Relaxed structures from a DFT study of interstitial O near the interface of amorphous HfO2 on amorphous In3GaZn2O8

They can include metastable forms and reference structures, such as a clean host or a free molecule. Learned potentials proposed many of the starting structures, and made any amorphous part.

A periodic cell (Ga10Hf40In30O161Zn20, charge -2), relaxed in r2SCAN:
261
Lattice="11 0 0 0 11 0 0 0 26.6804" pbc="T T T"
In 1.659 9.205 0.285
O 4.419 5.656 0.357
O 4.968 0.03 0.558
O 8.258 6.584 0.617
Ga 0.867 4.08 0.706
O 3.407 8.174 0.717
Zn 5.206 1.889 1.043
In 9.642 1.856 0.967
O 10.585 5.418 0.971
O 0.173 7.838 1.189
O 7.596 9.707 1.38
O 6.897 4.708 1.723
Zn 7.08 7.748 1.672
In 1.952 0.967 1.943
O 0.613 2.599 1.858
In 9.744 9.38 1.945
In 4.784 9.455 1.908
O 0.791 10.222 1.933
O 1.97 5.015 2.021
In 3.697 6.419 2.14
O 3.606 2.238 2.345
In 8.767 5.36 2.368
Ga 0.687 6.426 2.39
Zn 7.288 0.263 2.464
O 9.295 0.42 2.523
O 6.234 1.979 2.786
O 9.158 3.209 2.772
O 5.403 7.569 2.803
O 8.735 7.717 2.793
Zn 5.749 3.869 2.863
O 3.19 10.464 2.98
O 2.103 7.348 3.216
Zn 2.913 3.746 3.347
O 5.842 10.443 3.579
Zn 4.481 0.919 3.721
O 4.47 4.996 3.68
O 10.564 5.749 3.701
In 1.663 9.262 3.81
Zn 7.838 2.4 3.942
In 10.944 3.531 3.969
O 10.538 9.232 4.124
O 0.724 1.433 4.25
O 7.878 5.601 4.333
In 10.058 0.224 4.564
In 5.802 6.528 4.727
In 9.235 7.433 4.732
O 8.051 0.623 4.943
O 1.853 3.802 4.971
O 3.623 1.392 5.37
O 7.224 7.939 5.391
In 6.677 9.86 5.416
O 7.06 3.039 5.631
O 9.781 3.64 5.707
O 3.896 6.885 5.815
Ga 8.072 4.611 5.883
O 1.975 9.169 5.881
In 1.64 1.582 6.15
In 2.659 5.246 6.266
O 6.247 5.356 6.414
O 10.817 0.183 6.55
O 4.791 9.728 6.463
O 9.944 7.999 6.588
Ga 3.465 8.435 6.675
Ga 4.267 0.464 6.821
In 7.671 1.435 6.928
Zn 5.477 3.534 6.886
Zn 0.353 9.277 6.919
O 7.541 10.384 7.257
O 5.603 1.559 7.427
O 8.772 5.383 7.462
O 1.018 5.606 7.452
O 3.769 4.111 7.558
In 10.546 4.067 7.691
O 2.739 0.498 7.817
O 0.877 2.419 7.945
Ga 9.102 7.144 7.927
O 9.071 2.336 8.119
Zn 6.474 6.032 8.156
O 3.022 8.122 8.49
In 10.4 0.636 8.557
O 6.36 4.027 8.833
O 7.519 7.61 8.778
O 0.572 9.771 8.87
Zn 1.373 6.708 8.999
In 7.064 9.751 9.141
O 10.363 7.047 9.277
Zn 5.433 1.326 9.423
Zn 2.142 2.111 9.372
In 2.675 10.036 9.404
In 4.368 4.451 9.581
O 4.912 10.41 9.619
O 9.123 10.046 9.748
O 7.287 1.118 9.764
In 8.035 3.33 9.781
O 10.037 4.276 9.813
O 5.338 6.397 9.755
O 4.021 2.452 9.932
O 2.686 5.653 10.175
Ga 10.546 8.806 10.262
O 10.475 1.263 10.51
In 3.735 7.411 10.582
O 2.306 0.557 10.73
O 1.266 7.866 10.745
Ga 9.778 5.944 10.787
In 6.985 7.091 11.04
O 1.661 3.04 11.184
O 7.986 5.284 11.171
O 6.586 9.117 11.154
In 8.614 0.569 11.277
O 9.142 7.689 11.342
In 10.626 3.084 11.641
O 3.458 9.165 11.587
Ga 5.087 10.143 11.589
O 8.51 2.703 11.783
Zn 0.782 0.401 11.856
In 3.558 1.968 11.967
O 4.047 4.106 12.089
In 2.05 4.881 12.066
O 10.847 9.701 12.059
O 10.873 5.281 12.163
O 5.407 0.904 12.25
O 5.256 6.833 12.458
In 1.39 8.354 12.777
Zn 8.072 4.256 12.899
O 8.084 10.688 13.044
O 10.778 1.494 13.143
In 9.143 8.799 13.116
Ga 4.986 5.175 13.213
O 2.243 6.482 13.441
O 2.571 0.986 13.556
O 5.173 9.854 13.65
O 6.397 4.154 13.75
O 1.187 3.887 13.92
O 10.697 7.583 13.915
Zn 5.814 8.031 13.948
O 7.675 7.664 13.994
Hf 6.339 0.417 14.211
O 9.273 4.626 14.357
Hf 0.081 5.664 14.364
Zn 3.365 10.377 14.356
Zn 9.747 0.68 14.675
Hf 1.146 2.031 14.684
O 2.256 8.773 14.689
O 5.189 1.942 15.045
O 4.314 5.316 14.961
O 0.444 10.906 15.347
O 8.045 0.41 15.401
Hf 3.105 6.966 15.377
Zn 8.29 6.732 15.523
O 10.39 2.371 15.673
Hf 5.812 3.91 15.724
O 4.874 7.977 15.653
O 1.514 5.831 15.934
O 5.792 10.76 16.142
O 2.425 2.407 16.211
O 10.023 5.992 16.213
O 7.492 2.816 16.317
Hf 9.266 3.897 16.339
O 6.92 5.481 16.323
O 3.066 10.759 16.291
Hf 1.331 9.739 16.657
Hf 4.317 1.238 16.82
O 7.627 7.962 16.998
Hf 5.787 8.935 17.183
Hf 7.769 0.933 17.316
O 4.665 3.391 17.294
O 2.483 7.841 17.295
O 10.78 8.304 17.36
O 0.085 4.081 17.567
O 9.465 10.694 17.648
Hf 0.622 6.436 17.682
Hf 1.956 3.312 17.913
O 8.612 4.662 18.096
O 5.914 1.273 18.278
O 9.162 2.048 18.32
Hf 7.063 6.005 18.308
Hf 9.014 8.814 18.312
O 5.283 7.386 18.4
O 4.468 9.897 18.512
O 7.202 10.036 18.493
O 1.248 10.678 18.453
O 3.323 1.883 18.648
O 2.144 5.16 18.727
O 0.83 2.123 19.127
Hf 10.432 0.547 19.26
O 5.931 4.809 19.279
Hf 3.565 8.143 19.343
Hf 5.217 2.989 19.427
Hf 9.986 3.669 19.403
O 8.314 7.188 19.442
O 10.634 5.855 19.466
O 1.436 7.698 19.705
Hf 2.474 0.637 20.05
O 9.994 9.48 19.972
Hf 5.891 10.698 20.033
O 6.779 2.398 20.486
O 8.552 4.495 20.534
Hf 1.482 5.775 20.649
O 3.577 6.576 20.632
O 4.479 1.006 20.696
O 2.693 9.676 20.705
O 9.761 1.958 20.784
O 5.081 9.029 20.891
O 0.614 0.16 20.994
O 0.419 4.007 21.005
O 4.216 3.666 21.095
Hf 9.272 6.291 21.086
Hf 0.669 9.043 21.207
O 7.339 10.635 21.362
O 2.277 1.917 21.65
O 0.069 6.96 21.852
Hf 7.537 3.422 21.994
O 8.074 7.615 22.046
Hf 0.331 2.13 22.068
Hf 4.351 5.445 22.163
O 6.364 5.126 22.328
O 2.233 5.599 22.531
Hf 4.123 2.112 22.629
Hf 3.919 9.089 22.582
Hf 8.175 9.541 22.707
O 8.842 5.135 22.822
O 1.979 8.506 22.788
O 10.209 9.391 22.786
O 4.19 10.998 23.084
O 6.095 2.394 23.193
O 4.826 7.285 23.21
O 8.683 2.591 23.514
O 4.026 4.059 23.631
Hf 7.173 6.585 23.622
O 0.561 0.667 23.703
O 0.358 3.227 23.765
Hf 1.404 6.83 23.886
O 7.09 8.633 24.206
O 8.571 10.794 24.324
O 3.144 1.784 24.483
Hf 9.633 4.264 24.522
Hf 10.476 10.221 24.704
O 3.797 9.16 24.817
Hf 7.197 2.029 24.94
O 8.648 6.338 24.894
O 6.094 0.243 24.969
O 0.049 5.809 24.954
O 5.864 5.853 25.077
O 2.892 6.291 25.059
Hf 1.119 1.901 25.235
O 0.644 8.488 25.216
Hf 4.095 0.105 25.257
O 7.988 3.795 25.629
Hf 3.971 4.26 25.603
Hf 4.556 7.393 25.623
Hf 7.332 9.934 26.01
O 5.387 2.853 26.052
O 10.814 0.566 26.195
O 10.592 3.152 26.17
O 2.223 3.511 26.239
O 9.296 9.061 26.166
Hf 9.949 7.037 26.281
O 2.353 0.27 26.473
Zn 6.95 5.187 26.574
O 7.907 1.068 26.657
O 5.961 8.449 26.661

A periodic cell (Ga10Hf40In30O161Zn20), relaxed in r2SCAN:
261
Lattice="11 0 0 0 11 0 0 0 26.6804" pbc="T T T"
O 4.332 5.724 0.328
In 1.755 9.259 0.282
O 5.032 0.011 0.528
O 3.5 8.244 0.731
Ga 0.895 4.07 0.777
In 9.61 1.858 0.923
O 10.631 5.422 1.01
Zn 5.055 1.877 1.093
O 0.456 7.796 1.136
Zn 6.92 7.392 1.431
O 6.986 5.299 1.471
O 7.399 9.624 1.484
O 8.881 7.345 1.563
In 9.611 9.416 1.796
O 0.59 2.605 1.926
O 0.702 10.22 1.908
In 1.881 0.952 2.006
O 2.004 5.018 2.037
In 4.883 9.502 1.969
In 3.679 6.482 2.134
Zn 7.218 0.418 2.229
In 8.895 5.277 2.333
O 3.575 2.15 2.436
Ga 0.754 6.425 2.421
O 9.229 0.428 2.475
O 6.438 2.271 2.498
Zn 5.949 4.113 2.53
O 9.145 3.211 2.748
O 5.395 7.601 2.768
O 3.133 10.393 2.936
Zn 3.045 3.776 3.345
O 2.127 7.329 3.303
O 4.61 5.013 3.519
O 5.8 10.714 3.539
O 10.516 5.924 3.694
In 1.536 9.236 3.706
Zn 4.25 0.84 3.835
O 10.261 9.092 3.886
Zn 7.764 2.42 3.959
In 10.993 3.391 3.981
O 7.896 5.628 4.241
O 0.698 1.277 4.255
In 9.954 0.131 4.513
In 5.781 6.587 4.678
In 9.248 7.377 4.686
O 1.854 3.91 4.833
O 7.291 8.102 4.886
O 8.018 0.694 4.953
In 6.647 9.954 5.323
O 3.503 1.356 5.48
O 9.788 3.642 5.639
O 7.046 3.099 5.665
O 3.848 6.917 5.689
O 1.85 9.286 5.76
Ga 8.089 4.65 5.852
In 1.542 1.21 6.222
In 2.612 5.274 6.221
O 4.745 9.721 6.33
O 6.321 5.51 6.373
O 10.674 0.06 6.518
Ga 3.36 8.475 6.532
O 9.899 7.961 6.564
Ga 4.255 0.424 6.897
Zn 5.496 3.599 6.868
In 7.628 1.442 6.96
Zn 0.326 9.19 6.979
O 7.461 10.366 7.21
O 5.564 1.583 7.414
O 8.828 5.328 7.437
O 3.82 4.238 7.505
O 1.011 5.55 7.467
In 10.576 3.993 7.664
O 2.726 0.322 7.889
O 0.853 2.28 7.926
Ga 9.144 7.066 7.942
O 9.076 2.336 8.088
Zn 6.363 6.07 8.178
O 2.852 8.103 8.274
In 10.318 0.588 8.559
O 6.333 4.087 8.805
O 7.535 7.564 8.753
O 0.501 9.77 8.864
Zn 1.466 6.735 8.969
In 7.026 9.688 9.097
O 10.413 7.03 9.287
Zn 5.413 1.321 9.421
Zn 2.132 1.954 9.355
In 2.64 9.818 9.51
In 4.31 4.469 9.557
O 4.965 10.388 9.592
O 7.282 1.2 9.706
O 9.056 10.034 9.732
In 8.015 3.361 9.754
O 10.043 4.252 9.798
O 5.27 6.438 9.821
O 3.985 2.451 9.891
O 2.643 5.653 10.233
Ga 10.514 8.804 10.257
O 10.434 1.208 10.517
O 2.313 0.467 10.738
O 1.337 8.017 10.714
Ga 9.8 5.916 10.781
In 7.006 7.071 11.003
In 3.749 7.215 11.083
In 8.533 0.568 11.25
O 1.651 2.973 11.193
O 8.003 5.266 11.168
O 6.643 9.102 11.17
O 9.165 7.668 11.335
In 10.604 3.041 11.586
O 3.54 9.168 11.601
Ga 5.146 10.138 11.562
Zn 0.766 0.392 11.85
O 8.493 2.697 11.768
In 3.558 1.929 11.935
O 4.05 4.083 12.092
In 2.026 4.802 12.111
O 10.807 9.699 12.08
O 5.431 0.898 12.232
O 10.865 5.249 12.184
O 5.381 6.776 12.533
In 1.342 8.352 12.791
Zn 8.053 4.221 12.901
O 8.074 10.709 13.046
In 9.13 8.803 13.103
O 10.81 1.516 13.151
O 2.577 6.597 13.207
Ga 4.982 5.115 13.257
O 2.598 1.002 13.57
O 5.204 9.862 13.679
O 6.394 4.101 13.787
O 10.706 7.513 13.886
O 1.222 3.938 13.965
Zn 5.862 8.053 13.979
O 7.715 7.704 14.062
Hf 6.358 0.426 14.217
Zn 3.375 10.376 14.334
O 9.19 4.611 14.417
Hf 10.97 5.596 14.385
Zn 9.762 0.73 14.666
Hf 1.17 2.04 14.692
O 2.233 8.778 14.686
O 4.316 5.301 14.998
O 5.191 1.933 15.083
Hf 3.135 6.989 15.344
O 8.073 0.431 15.404
O 0.468 10.956 15.379
Zn 8.284 6.715 15.554
O 10.413 2.438 15.662
O 4.892 7.98 15.668
Hf 5.815 3.893 15.758
O 1.481 5.926 15.846
O 2.446 2.388 16.232
O 5.846 10.772 16.181
O 9.989 5.958 16.273
O 3.104 10.733 16.286
O 7.476 2.8 16.376
Hf 9.239 3.873 16.44
O 6.96 5.442 16.371
Hf 1.351 9.748 16.657
Hf 4.337 1.211 16.847
O 7.636 7.944 17.041
Hf 5.81 8.942 17.198
Hf 7.789 0.917 17.325
O 4.656 3.4 17.333
O 2.516 7.841 17.303
O 10.798 8.297 17.365
O 0.122 4.11 17.604
Hf 0.632 6.423 17.664
O 9.485 10.684 17.661
Hf 2.009 3.317 17.92
O 8.6 4.633 18.242
O 5.948 1.279 18.322
O 9.235 2.074 18.259
Hf 7.061 6.027 18.333
Hf 9.04 8.81 18.328
O 5.294 7.4 18.421
O 4.484 9.911 18.524
O 7.225 10.024 18.513
O 1.293 10.662 18.472
O 3.361 1.88 18.674
O 2.17 5.194 18.712
O 0.891 2.125 19.12
Hf 10.485 0.558 19.236
O 5.934 4.84 19.316
Hf 3.556 8.155 19.311
Hf 5.24 3.005 19.428
Hf 10.037 3.668 19.444
O 10.656 5.871 19.508
O 8.347 7.179 19.472
O 1.442 7.725 19.721
O 9.996 9.482 20.008
Hf 5.912 10.701 20.037
Hf 2.511 0.658 20.08
O 6.828 2.506 20.509
Hf 1.494 5.785 20.63
O 3.579 6.609 20.633
O 4.53 1.038 20.727
O 9.836 1.929 20.716
O 2.737 9.689 20.717
O 8.754 4.503 20.791
O 5.132 9.058 20.933
O 0.649 0.17 21.002
O 0.502 3.98 21.023
O 4.228 3.674 21.098
Hf 9.28 6.365 21.138
Hf 0.707 9.074 21.196
O 7.385 10.74 21.345
O 2.304 1.905 21.712
O 0.08 6.975 21.889
Hf 7.471 3.52 22.026
O 8.02 7.678 22.016
Hf 0.33 2.141 22.085
Hf 4.333 5.452 22.135
O 6.342 5.235 22.255
O 2.232 5.619 22.521
Hf 4.151 2.129 22.646
Hf 3.938 9.117 22.582
Hf 8.236 9.586 22.62
O 1.991 8.538 22.8
O 10.252 9.407 22.808
O 4.187 0.017 23.109
O 8.687 5.379 23.18
O 4.881 7.322 23.236
O 6.185 2.367 23.258
O 8.885 2.628 23.284
O 4.045 4.049 23.6
Hf 7.037 6.712 23.613
O 0.63 0.675 23.724
O 0.437 3.253 23.812
Hf 1.354 6.862 23.827
O 7.145 8.778 24.136
O 8.64 10.925 24.244
O 3.232 1.833 24.556
Hf 9.688 4.182 24.559
Hf 7.522 1.667 24.674
Hf 10.536 10.253 24.704
O 3.782 9.164 24.845
O 6.123 0.187 24.944
O 10.918 5.926 24.879
O 5.832 5.782 25.031
O 2.836 6.287 25.014
O 0.63 8.512 25.245
Hf 4.124 0.099 25.265
Hf 1.181 1.919 25.262
O 8.336 6.983 25.279
O 8.084 3.353 25.596
Hf 3.883 4.299 25.575
Hf 4.502 7.357 25.637
O 8.61 5.685 25.903
Hf 7.31 9.874 26.062
O 10.841 0.624 26.187
O 10.635 3.18 26.221
O 5.301 3.126 26.343
O 2.209 3.5 26.293
Zn 6.762 4.594 26.348
O 9.352 9.231 26.259
Hf 10.113 7.123 26.401
O 2.381 0.298 26.499
O 6.066 8.281 26.544
O 7.922 0.889 26.661

A periodic cell (Ga10Hf40In30O161Zn20, charge +2), relaxed in r2SCAN:
261
Lattice="11 0 0 0 11 0 0 0 26.6804" pbc="T T T"
O 7.896 0.864 0.031
O 4.337 5.72 0.328
In 1.748 9.258 0.276
O 5.021 0.025 0.541
O 3.489 8.24 0.728
Ga 0.901 4.077 0.776
In 9.617 1.866 0.922
O 10.632 5.431 1.012
Zn 5.019 1.898 1.081
O 0.429 7.816 1.149
Zn 6.925 7.408 1.446
O 6.985 5.32 1.473
O 7.408 9.597 1.483
O 8.872 7.349 1.581
In 9.638 9.418 1.788
O 0.585 2.614 1.93
O 0.711 10.233 1.913
In 1.883 0.963 1.999
O 2 5.024 2.043
In 4.852 9.501 1.959
Zn 7.194 0.437 2.102
In 3.676 6.482 2.13
In 8.896 5.273 2.335
O 3.569 2.164 2.435
Ga 0.749 6.433 2.423
O 9.202 0.423 2.467
O 6.426 2.275 2.494
Zn 5.943 4.122 2.51
O 9.134 3.21 2.762
O 5.395 7.609 2.766
O 3.138 10.408 2.948
Zn 3.041 3.784 3.349
O 2.126 7.336 3.303
O 4.615 5.014 3.523
O 5.824 10.731 3.488
O 10.509 5.926 3.696
In 1.538 9.245 3.706
Zn 4.268 0.852 3.819
O 10.261 9.103 3.886
Zn 7.742 2.392 3.952
In 10.998 3.394 3.973
O 0.695 1.284 4.25
O 7.891 5.629 4.253
In 9.95 0.139 4.507
In 5.784 6.584 4.669
In 9.248 7.39 4.677
O 1.855 3.916 4.843
O 7.284 8.094 4.915
O 8.018 0.704 4.97
In 6.649 9.964 5.29
O 3.521 1.385 5.464
O 7.072 3.099 5.69
O 9.81 3.649 5.651
O 3.864 6.929 5.686
Ga 8.129 4.644 5.843
O 1.858 9.309 5.758
In 1.553 1.218 6.205
In 2.634 5.287 6.204
O 4.746 9.748 6.295
O 6.303 5.48 6.383
O 10.676 0.075 6.518
Ga 3.369 8.493 6.517
O 9.916 7.962 6.554
Ga 4.269 0.448 6.875
Zn 5.527 3.609 6.852
In 7.655 1.429 6.987
Zn 0.33 9.205 6.97
O 7.431 10.366 7.202
O 5.572 1.621 7.409
O 8.831 5.336 7.434
O 3.857 4.243 7.49
O 1.055 5.546 7.488
In 10.596 4 7.671
O 2.746 0.343 7.881
O 0.874 2.289 7.921
Ga 9.157 7.076 7.932
O 9.104 2.343 8.103
Zn 6.385 6.078 8.184
O 2.864 8.108 8.26
In 10.364 0.605 8.567
O 6.344 4.097 8.8
O 7.549 7.567 8.751
O 0.525 9.778 8.86
Zn 1.479 6.749 8.982
In 7.04 9.689 9.095
Zn 2.159 1.951 9.337
O 10.428 7.038 9.274
Zn 5.426 1.325 9.42
In 2.67 9.821 9.49
In 4.329 4.478 9.562
O 4.978 10.395 9.586
O 7.296 1.208 9.684
In 8.027 3.385 9.747
O 9.075 10.054 9.723
O 10.061 4.268 9.792
O 5.29 6.442 9.826
O 4 2.46 9.884
O 2.655 5.654 10.232
Ga 10.53 8.824 10.248
O 10.475 1.206 10.541
O 2.326 0.471 10.713
O 1.335 7.999 10.7
Ga 9.82 5.935 10.778
In 7.024 7.086 11.016
In 3.77 7.207 11.098
In 8.545 0.58 11.24
O 1.664 2.959 11.203
O 8.026 5.283 11.17
O 6.663 9.122 11.171
O 9.19 7.693 11.323
In 10.611 3.064 11.578
O 3.541 9.169 11.576
Ga 5.15 10.14 11.56
O 8.504 2.707 11.748
Zn 0.822 0.429 11.885
In 3.583 1.943 11.931
O 4.064 4.09 12.087
In 2.039 4.797 12.118
O 10.859 9.719 12.079
O 5.44 0.904 12.222
O 10.881 5.253 12.177
O 5.402 6.78 12.535
In 1.352 8.336 12.786
Zn 8.052 4.223 12.895
In 9.159 8.813 13.102
O 8.124 10.735 13.057
O 10.779 1.517 13.152
O 2.602 6.598 13.189
Ga 4.997 5.119 13.259
O 2.539 0.962 13.503
O 5.204 9.87 13.662
O 6.398 4.087 13.783
O 10.712 7.502 13.875
O 1.208 3.912 13.957
O 7.729 7.711 14.039
Zn 5.875 8.063 13.981
Hf 6.351 0.435 14.226
Zn 3.371 10.364 14.323
O 9.198 4.586 14.409
Hf 10.97 5.584 14.386
Zn 9.723 0.707 14.629
Hf 1.17 2.009 14.7
O 2.231 8.772 14.678
O 4.324 5.304 14.997
O 5.171 1.929 15.069
Hf 3.138 6.993 15.347
O 8.059 0.401 15.418
O 0.452 10.964 15.367
Zn 8.286 6.735 15.546
O 10.369 2.42 15.624
O 4.895 7.985 15.657
Hf 5.806 3.889 15.757
O 1.478 5.924 15.832
O 2.43 2.384 16.22
O 5.827 10.771 16.17
O 9.978 5.955 16.267
O 3.086 10.743 16.261
O 7.461 2.784 16.372
Hf 9.207 3.884 16.446
O 6.993 5.419 16.359
Hf 1.341 9.746 16.655
Hf 4.333 1.201 16.849
O 7.63 7.94 17.034
Hf 5.804 8.944 17.194
Hf 7.787 0.914 17.335
O 4.641 3.39 17.324
O 2.507 7.844 17.289
O 10.794 8.3 17.353
O 0.117 4.087 17.57
Hf 0.634 6.43 17.654
O 9.484 10.687 17.666
Hf 2.011 3.316 17.916
O 9.241 2.083 18.239
O 5.945 1.271 18.322
O 8.599 4.635 18.251
Hf 7.051 6.042 18.32
Hf 9.038 8.81 18.326
O 5.291 7.393 18.41
O 4.476 9.91 18.511
O 7.22 10.02 18.504
O 1.291 10.662 18.462
O 3.356 1.869 18.665
O 2.158 5.192 18.696
O 0.889 2.126 19.115
Hf 10.487 0.555 19.238
O 5.944 4.825 19.292
Hf 3.553 8.154 19.317
Hf 5.234 2.994 19.427
Hf 10.052 3.664 19.444
O 10.655 5.862 19.488
O 8.343 7.175 19.464
O 1.441 7.722 19.71
O 9.997 9.476 20.002
Hf 5.905 10.69 20.035
Hf 2.511 0.653 20.08
O 6.827 2.508 20.507
Hf 1.494 5.783 20.625
O 3.576 6.594 20.619
O 4.531 1.034 20.723
O 9.836 1.93 20.711
O 2.732 9.684 20.714
O 8.764 4.494 20.793
O 5.118 9.045 20.92
O 0.648 0.167 20.998
O 0.51 3.976 21.016
O 4.226 3.67 21.091
Hf 9.276 6.363 21.128
Hf 0.704 9.07 21.194
O 7.379 10.731 21.34
O 2.306 1.9 21.711
O 0.076 6.972 21.876
Hf 7.476 3.52 22.027
O 8.023 7.675 22.016
Hf 0.334 2.137 22.083
Hf 4.329 5.447 22.131
O 6.34 5.232 22.243
O 2.231 5.618 22.517
Hf 4.149 2.126 22.644
Hf 3.934 9.114 22.583
Hf 8.232 9.584 22.619
O 1.987 8.534 22.799
O 10.247 9.412 22.807
O 4.189 0.014 23.109
O 8.677 5.365 23.184
O 4.876 7.318 23.233
O 6.186 2.366 23.265
O 8.871 2.622 23.302
O 4.044 4.045 23.595
Hf 7.036 6.7 23.604
O 0.629 0.673 23.725
O 0.433 3.25 23.809
Hf 1.355 6.856 23.823
O 7.139 8.768 24.134
O 8.625 10.918 24.266
O 3.234 1.832 24.557
Hf 9.688 4.173 24.564
Hf 7.505 1.671 24.683
Hf 10.536 10.253 24.701
O 3.782 9.159 24.845
O 10.915 5.924 24.875
O 6.121 0.179 24.953
O 5.832 5.778 25.028
O 2.837 6.282 25.015
O 0.626 8.507 25.246
Hf 4.12 0.096 25.263
Hf 1.182 1.92 25.262
O 8.329 6.975 25.283
O 8.103 3.327 25.64
Hf 3.885 4.295 25.569
Hf 4.5 7.35 25.629
O 8.607 5.677 25.905
Hf 7.316 9.847 26.027
O 10.83 0.629 26.188
O 10.648 3.186 26.224
O 5.317 3.127 26.331
O 2.218 3.493 26.302
Zn 6.769 4.599 26.346
O 9.354 9.223 26.258
Hf 10.113 7.119 26.39
O 2.375 0.296 26.497
O 6.062 8.285 26.554
